GaSbSSe₃ (space group No. 1) was studied in PET-OMat-S+D3(BJ) (machine-learned potential), where its lowest zone-centre optic mode frequency (negative when imaginary) equals 40.56 cm^-1.
Within HSE06, In₂SnTeO₈ (space group No. 65) is found to have a lowest zone-centre optic mode frequency (negative when imaginary) of 109.3 cm^-1.